DFT results

intermetallic Pd$_3$Au in No. 139 was studied in DFT-LDA, where its average volume per atom equals 14.8 Å3/atom. intermetallic NbWMo$_4$ in No. 35 was studied in r2SCAN meta-GGA, where its intrinsic resistivity at 300 K equals 6.3 uOhm cm. Within r2SCAN meta-GGA, intermetallic Rh$_2$Sn$_3$Pb in No. 42 is found to have a lowest optical phonon frequency at Γ (imaginary shown as negative) of 81.46 1/cm. Within HSE06+D3, BeZnIBr$_3$ in No. 1 is found to have a largest normal-mode wavenumber at the simulation cell's Brillouin-zone center of 498.4 1/cm and an enthalpy of mixing ΔH$_{mix}$ from the I222 end members BeZnI$_4$ and BeZnBr$_4$ of 2.731 meV per atom. Within OFR2, ordered W$_{0.5}$Mo$_{0.5}$SiC$_2$ in No. 156 (+2% [0001] uniaxial strain) is found to have a density of states within about 0.2 eV of the Fermi energy of 0.429 states/eV per atom, an E(ε) − E(0) of 5.629 meV per atom and a longitudinal stress in uniaxial tension (+) or compression (−) of 8.075 GPa. Within r2SCAN meta-GGA, the magnesium cadmium mercury sulfide Mg$_2$Cd$_3$HgS$_6$ in No. 156 is found to have a lowest optical phonon frequency at Γ (imaginary shown as negative) of 21.11 1/cm, an isotropic average of the lattice thermal conductivity tensor at 300 K of 4.098 W/m·K and a direction-averaged lattice contribution to the thermal conductivity at 300 K with every element isotopically pure of 4.223 W/m·K. Within DD-RSH-CAM, ordered Sc$_{0.5}$In$_{0.5}$N in No. 59 (P = 2 GPa) is found to have a computed band-gap energy of 2.89 eV. ordered InP$_{0.25}$Sb$_{0.75}$ in No. 160 (-3% isotropic strain within the (0001) plane) was studied in PET-OMAD-S (machine-learned potential), where its lowest optical phonon frequency at Γ (imaginary shown as negative) equals 28.44 1/cm. Within MVS, MgHg2Zn2S5 in Imm2 is found to have a hole eff. mass (directional harmonic avg.) of 0.573 m₀. HfTa2VC3 in R3m was studied in DFT-LDA, where its density of states within about 0.2 eV of the Fermi energy equals 0.637 states/eV per atom. Within r2SCAN meta-GGA, Zr$_3$NiPdCuAl$_3$ in No. 174 is found to have a phonon-limited basal-plane resistivity at 300 K of 118.8 uOhm cm, a phonon-limited resistivity along the c axis at 300 K of 33.56 uOhm cm, an electron-phonon coupling strength λ of 0.307 and an electronic mean free path at T = 300 K of 4.615 nm. intermetallic Au$_5$Ag in No. 123 (at the lattice parameters of Au$_5$Cu) was studied in r2SCAN meta-GGA, where its density of states within about 0.2 eV of the Fermi energy equals 0.256 states/eV per atom. CaLa2In in P4/mmm was studied in DFT (PBEsol) (remark: without LO-TO splitting), where its highest optical phonon frequency at Γ equals 149 1/cm. Within HSE06 hybrid DFT, TaS2F in Imma (remark: doubtful: it includes the strain energy of another functional's geometry) is found to have a formation energy per atom of -1.36 eV per atom. In$_2$GaAl$_3$As$_4$Sb$_2$ in No. 8 was studied in HISS+SOC, where its computed band-gap energy equals 0.63 eV. Au2Al2S2TeSe in P1 was studied in PET-OMAD-S (machine-learned potential), where its G$_{VRH}$ equals 15.20 GPa, its Hill Young's modulus E$_H$ equals 38.07 GPa, its ν (Hill average) equals 0.252, its longitudinal sound velocity v$_l$ (polycrystalline) equals 2.671 km s⁻¹, its transverse acoustic velocity v$_T$ in polycrystalline form equals 1.538 km s⁻¹ and its Debye temperature from elastic constants equals 178.2 K. CaMgBiBr in R-3m was studied in r2SCAN+D3(BJ), where its lowest optical phonon frequency at Γ (imaginary shown as negative) equals 45.15 1/cm. Within PET-OMat-S (machine-learned potential), the strontium gold phosphide Sr$_2$AuP in No. 166 is found to have an average volume per atom of 32.0 Å3/atom. Within SG4, ordered LuCl$_{1.5}$I$_{1.5}$ in No. 174 (remark: doubtful) is found to have an average electron effective mass of 0.70 m₀. ordered Zn$_{0.2}$Cd$_{0.8}$S$_{0.4}$Se$_{0.6}$ in No. 160 (+2% isotropic strain within the (0001) plane) was studied in HSE06 hybrid DFT, where its average volume per atom equals 27.0 Å3/atom. Within r2SCAN meta-GGA, the magnesium silver hafnium telluride MgAg$_2$HfTe$_4$ in No. 121 (remark: doubtful) is found to have an average electron effective mass of 0.74 m₀. Nowotny–Juza lithium zinc nitride was studied in DFT (PBEsol), where its lowest optical phonon frequency at Γ (imaginary shown as negative) equals 342.7 1/cm, its isotropic average of the lattice thermal conductivity tensor at 300 K equals 15.40 W/m·K and its direction-averaged lattice contribution to the thermal conductivity at 300 K with every element isotopically pure equals 18.36 W/m·K. Zn$_2$GaNO$_2$ in No. 36 was studied in DFT (PBEsol) (remark: doubtful), where its static dielectric constant equals 10.6. Within HSE06+D3(BJ), PtNiSe4 in P2/m is found to have a density of states within about 0.2 eV of the Fermi energy of 0.279 states/eV per atom. Within r2SCAN meta-GGA, the copper indium gallium telluride CuInGa$_4$Te$_8$ in No. 111 is found to have a lowest optical phonon frequency at Γ (imaginary shown as negative) of 41.23 1/cm, an isotropic average of the lattice thermal conductivity tensor at 300 K of 4.451 W/m·K, a lattice thermal conductivity κ$_⊥$ (normal to c) at 300 K of 4.802 W/m·K, a lattice thermal conductivity in the c direction at 300 K of 3.749 W/m·K and a direction-averaged lattice contribution to the thermal conductivity at 300 K with every element isotopically pure of 4.525 W/m·K. Within LDA+U+SOC, the indium lead chromium fluoride InPbCrF$_6$ in No. 143 is found to have a highest spin magnetic moment among all atomic sites of 2.950 μ_B and a max. abs. orbital moment on a single atom of 0.044 μ_B. Within DFT (PBEsol), the magnesium ruthenium phosphide Mg$_2$Ru$_2$P in No. 127 is found to have a compression modulus of 143 GPa. Y10PN in P2/m was studied in DFT (PBEsol) (remark: without LO-TO splitting), where its highest optical phonon frequency at Γ equals 396 1/cm. intermetallic Ti$_4$CuAl$_3$ in No. 123 was studied in MACE-MPA-0 (machine-learned potential), where its lowest optical phonon frequency at Γ (imaginary shown as negative) equals 94.72 1/cm. the aluminum gallium telluride AlGaTe$_5$ in No. 82 was studied in PBEsol+D3(BJ)-ATM, where its average volume per atom equals 28.2 Å3/atom. Ta$_2$NbCN$_2$ in No. 6 was studied in r2SCAN+SOC, where its formation energy per atom equals -1.02 eV per atom. Within r2SCAN meta-GGA, the vanadium molybdenum telluride V$_2$MoTe$_6$ in No. 12 (-0.75% [010] uniaxial strain) (remark: doubtful) is found to have a density of states within about 0.2 eV of the Fermi energy of 0.342 states/eV per atom.